Simulation summary

We ran TASK on a complex of one oxygen vacancy and one added hydrogen atom near the boundary between an amorphous Al₂O₃ film and bixbyite-phase In₂O₃(001) (a-Al₂O₃ side of interface 1, d = 1.2 Å) (remark: one site in one model; the passivant doesn't stay bonded at the defect; includes a wider rearrangement of the stack; its depth differs with its charge; the same calculation in HSE06 missed its lab check) and found that its (+3/+1) charge-transition level measured from the valence-band top of bixbyite In₂O₃ is 2.11 eV.